DFT results

Ti2MgPbO6 (space group R-3, #148)
functional: r2SCAN+rVV10
net magnetic moment: 0.00 μB/atom

Ni2Mn2GeTe (space group P-4m2, #115)
functional: DFT (r2SCAN)
net magnetic moment: 1.34 μB/atom

lithium caesium sulphate (CsLiSO4) (space group F-43m, #216)
functional: hybrid DFT (HSE06)
net magnetic moment: 0.00 μB/atom

RuNb2B2H (space group P4/mbm, #127)
functional: DFT (r2SCAN)
net magnetic moment: 0.00 μB/atom

Lu2NbO6H (space group P21/c, #14)
functional: DFT (r2SCAN)
net magnetic moment: 0.00 μB/atom

Co7Be3B8 (space group P6/mmm)
functional: DFT (r2SCAN)
net magnetic moment: 0.00 μB/atom

Pb2Au15K2 (space group R-3m, #166)
functional: DFT (r2SCAN)
net magnetic moment: 0.00 μB/atom

KBC2N4 (space group I-42d, #122)
functional: DFT (r2SCAN)
net magnetic moment: 0.00 μB/atom

tellurium chloropentafluoride (TeClF5) (space group P1, #1)
functional: r2SCAN+D4
net magnetic moment: 0.00 μB/atom

MnFe4F15 (space group C2)
functional: r2SCAN+U
net magnetic moment: 0.00 μB/atom

Y2HfTaN5 (space group Cm)
functional: DFT (PBEsol)
net magnetic moment: 0.00 μB/atom

PdPbSn (space group F-43m)
functional: DFT (r2SCAN)
net magnetic moment: 0.00 μB/atom

AcNaSe2 (space group P63mc, #186)
functional: r2SCAN+rVV10
net magnetic moment: 0.00 μB/atom

(H3O)4K3Li(SO4)4 (space group P1)
functional: r2SCAN+rVV10
net magnetic moment: 0.00 μB/atom

SnLuGe (space group Cmcm, #63)
functional: DFT (r2SCAN)
net magnetic moment: 0.00 μB/atom

cubic ZrO2 (space group Fm-3m)
functional: DFT (r2SCAN)
net magnetic moment: 0.00 μB/atom

bismuth(V) fluoride (BiF5) (space group I4/m, #87)
functional: r2SCAN+rVV10
net magnetic moment: 0.00 μB/atom

NiAs-type BaO (space group P63/mmc)
functional: r2SCANh
net magnetic moment: 0.00 μB/atom

ThBi3O4F5 (space group P4/n, #85)
functional: DFT (r2SCAN)
net magnetic moment: 0.00 μB/atom

TlLiF4 (space group Cmmm, #65)
functional: DFT (r2SCAN)
net magnetic moment: 0.00 μB/atom

FeNiKF6 (space group F-43m, #216)
functional: r2SCAN+U
net magnetic moment: 0.33 μB/atom

ZrLu2CaN4 (space group Fmm2, #42)
functional: DFT (r2SCAN)
net magnetic moment: 0.00 μB/atom

MnNiBr4 (space group P21212, #18)
functional: r2SCAN+U+rVV10
net magnetic moment: 0.00 μB/atom

BaAgSb (space group P63/mmc)
functional: DFT (PBE)
net magnetic moment: 0.00 μB/atom

RhRbS2 (space group R-3m, #166)
functional: DFT (PBE)
net magnetic moment: 0.00 μB/atom

CsCl-type PdHf
functional: DFT (r2SCAN)
net magnetic moment: 0.00 μB/atom

CoBa2O3 (space group P4/nmm, #129)
functional: DFT (r2SCAN)
net magnetic moment: 0.00 μB/atom

CrMgLa2O6 (space group P-1, #2)
functional: DFT (r2SCAN)
net magnetic moment: 0.00 μB/atom

Co2LiSe2 (space group P-4m2, #115)
functional: DFT (r2SCAN)
remark: the magnetic order is undecided
net magnetic moment: 0.00 μB/atom

Pt3CoO6 (space group Cmmm, #65)
functional: r2SCAN+U
net magnetic moment: 0.00 μB/atom

Eu3HF5 (space group Imm2, #44)
functional: DFT (r2SCAN)
net magnetic moment: 2.33 μB/atom

PtBa4N2 (space group P2/m, #10)
functional: r2SCAN+rVV10
net magnetic moment: 0.00 μB/atom